Q: What does r²SCAN+rVV10 give for InIBr2 (space group P-1, No. 2)?
A: The Bader volume averaged over In sites is 15.9 Å³, the Bader volume averaged over I sites is 45.1 Å³ and the Bader volume averaged over Br sites is 37.4 Å³.

Task: estimate the DFT-r2SCAN result for YScIr4 (space group F-43m, No. 216).
Answer: Bader volume averaged over Y sites 13.7 Å³, Bader volume averaged over Sc sites 10.9 Å³ and Bader volume averaged over Ir sites 19.7 Å³

Task: estimate the DFT-r2SCAN result for Pt6TlSn (space group P4/mmm, No. 123).
Answer: Bader volume averaged over Pt sites 17.2 Å³, Bader volume averaged over Tl sites 15.6 Å³ and Bader volume averaged over Sn sites 13.3 Å³

Q: What does DFT-r2SCAN give for Ho3Rh9Sn3Si2 (space group P-62m, No. 189)?
A: The Bader volume averaged over Ho sites is 14.7 Å³, the Bader volume averaged over Rh sites is 18.7 Å³, the Bader volume averaged over Sn sites is 16.9 Å³ and the Bader volume averaged over Si sites is 10.7 Å³.

Task: estimate the DFT-r2SCAN result for Zr3Rh2Ga4 (space group P-6, No. 174).
Answer: Bader volume averaged over Zr sites 14.5 Å³, Bader volume averaged over Rh sites 21.2 Å³ and Bader volume averaged over Ga sites 17.2 Å³

Task: estimate the DFT-r2SCAN result for Ba2Ca3Ag4 (space group P2_1/c, No. 14).
Answer: Bader volume averaged over Ba sites 32.2 Å³, Bader volume averaged over Ca sites 17.5 Å³ and Bader volume averaged over Ag sites 42.3 Å³

Q: What does DFT-r2SCAN give for PdRhSe3 (space group R-3, No. 148)?
A: The Bader volume averaged over Pd sites is 16.5 Å³, the Bader volume averaged over Rh sites is 15.8 Å³ and the Bader volume averaged over Se sites is 22.2 Å³.

Task: estimate the r²SCAN+rVV10 result for NaTl2CuTe2 (space group Ibam, No. 72).
Answer: Bader volume averaged over Na sites 9.4 Å³, Bader volume averaged over Tl sites 33.6 Å³, Bader volume averaged over Cu sites 15.3 Å³ and Bader volume averaged over Te sites 40.2 Å³

Q: What does DFT-r2SCAN give for Zr2TcIr (space group Fm-3m, No. 225)?
A: The Bader volume averaged over Zr sites is 12.8 Å³, the Bader volume averaged over Tc sites is 20.4 Å³ and the Bader volume averaged over Ir sites is 24.4 Å³.

Task: estimate the DFT-r2SCAN result for YTiRh2 (space group P4/mmm).
Answer: Bader volume averaged over Y sites 14.7 Å³, Bader volume averaged over Ti sites 9.5 Å³ and Bader volume averaged over Rh sites 22.4 Å³

Q: What does DFT-r2SCAN give for HfZrP2 (space group P-3m1, No. 164)?
A: The Bader volume averaged over Hf sites is 13.3 Å³, the Bader volume averaged over Zr sites is 13.6 Å³ and the Bader volume averaged over P sites is 23.2 Å³.

Q: What does r²SCAN+rVV10 give for Rb3AuS2 (space group R-3c, No. 167)?
A: The Bader volume averaged over Rb sites is 30.3 Å³, the Bader volume averaged over Au sites is 35.8 Å³ and the Bader volume averaged over S sites is 38.5 Å³.